{"formula": "PbZrCa2O6", "sg": "R3", "xc": "DFT-PBEsol", "effective mass of electrons [mₑ]": 0.72}
{"formula": "SnIn2O5", "sg": "Cmcm", "case": "Ga on the In site, site fraction 1/8", "xc": "DFT (LDA)", "remark": "doubtful: it includes the strain energy of another functional's geometry", "substitutional energy [eV]": -0.4}
{"formula": "Co4WMoNb2Ta4", "sg": "Amm2", "xc": "r2SCAN+rVV10", "ΔEf [eV atom⁻¹]": -0.1}
{"formula": "Pb2Ti3O8", "sg": "C2/m", "case": "(110) surface, 16.0 Å film", "xc": "MACE-MPA-0 (machine-learned potential)", "surface energy [J m-2]": 0.4}
{"formula": "Cu2SiSe3", "sg": "Imm2", "case": "(010)-oriented surface, 11.5 Å thick", "xc": "DFT (LDA)", "electronic DOS in a window of about ±0.2 eV centered on the Fermi energy [states/eV per atom]": 0.083}
{"formula": "CrTi2CN2", "sg": "Immm", "case": "neutral Cr-on-Ti antisite, 30-atom supercell", "xc": "DFT-r2SCAN", "electronic DOS in a window of about ±0.4 eV centered on the Fermi energy [states/eV per atom]": 0.228, "spin polarization around the Fermi energy [%]": -27.72, "net spin magnetization integrated over the cell [Bohr magnetons]": 14.28, "maximum site-projected spin moment [Bohr magnetons]": 2.343}
{"formula": "Ba2ThAg2Se5", "sg": "C2/m", "case": "Rb substituting for Ba, 1 in 6", "xc": "r2SCAN+D3(BJ)", "calculated widest DOS gap near the Fermi level EF [eV]": 1.412, "calculated energy gap between occupied and unoccupied states [eV]": 0.000}
{"formula": "Zn2Cs2STe2", "sg": "C2/m", "case": "(110)-oriented surface, 4.1 Å thick", "xc": "HISS+SOC", "E_vac − E_CBM [eV]": 1.3}
{"formula": "TiMn2Ga3", "sg": "Cmmm", "case": "(100) surface, 7.6 Å film", "xc": "DFT-PBEsol", "remark": "doubtful", "magnetic moment per atom [Bohr magnetons per atom]": 0.8}
{"formula": "Zn4Mg", "sg": "C2/m", "case": "neutral Zn vacancy, 30-atom supercell", "xc": "DFT-HSE06", "electronic DOS in a window of about ±0.4 eV centered on the Fermi energy [states/eV per atom]": 0.282}
{"formula": "Ta3TeS", "sg": "Cmcm", "xc": "rev-vdW-DF2", "electronic DOS in a window of about ±0.4 eV centered on the Fermi energy [states/eV per atom]": 0.618, "energy relative to the composition-weighted average of Ta3Te2 and Ta3S2 in their I4/mmm forms [meV atom⁻¹]": -8.489}
{"formula": "Nb2TiZrN4", "sg": "P3m1", "case": "neutral Ti vacancy, 32-atom supercell", "xc": "PBEsol+DMFT", "largest long-lived d-shell local moment in the paramagnetic state [Bohr magnetons]": 0.074, "maximum equal-time d-shell moment [Bohr magnetons]": 1.573}